Calculated properties

RPBE//r²SCAN+rVV10 predicts that the reaction O-Ta(NMe2)4* + H2O2 → O-Ta(NMe2)3(OOH)* + HNMe2 (co-reactant's ligand exchange; following O-H* + Ta(NMe2)5 → O-Ta(NMe2)4* + HNMe2; the grafted Ta is bonded to one O of the surface) on (101) surface of α-cristobalite SiO2 with 4.9 Q³ silanols per nm² (1.63 nm² cell) (remark: r2SCAN+rVV10 missed its lab check on barriers; a lower path may exist) has an activation barrier (from the adsorbed state) of 0.51 eV, a transition-state energy (relative to the separated reactants) of 0.30 eV, a reverse barrier (from the adsorbed products) of 1.33 eV and an overall barrier (largest rise from any state to a later one, desorption included) of 0.51 eV.